Simulation summary

At the rev-vdW-DF2 level, atomic oxygen on Rh(110) (O coverage 1.6 atoms/nm², lowest-energy site) shows a smallest of the three oxygen vibration frequencies in the rigid-lattice approximation of 150 1/cm, an O vib. freq. (fixed host, 2nd highest of 3 modes) of 441 1/cm and a highest of the three O normal-mode frequencies in a rigid host of 540 1/cm.